DFT results

clean Cu2O(111), ordered monolayer of the amine C10H6F17N (R-NH2 → RNH2*, R = 1H,1H,2H,2H-perfluorodecyl) | rev-vdW-DF2 (remark: this kind of calculation missed its lab check; a non-stoichiometric surface may be more stable; at one density or more, includes a rearrangement of the surface; at one density or more, the reference surface relaxed to a lower form) | packing density with the lowest energy per molecule among 1.61, 2.15 and 3.23: 1.61 molecules/nm²
amorphous InGaZnO4, Zn atom (bonded to 4 O; 3.46 Å from the defect) at an O vacancy (charge +2; the missing O was bonded to 2 Ga and 1 Zn; nearest metals Ga at 2.3 Å, Zn at 2.4 Å, Ga at 2.4 Å, Ga at 3.1 Å and In at 3.5 Å) | HSE06 on r2SCAN geometries (remark: such values missed their lab check; a learned potential made the glass) | ⁶⁷Zn quadrupolar coupling constant C_Q: 20.3 MHz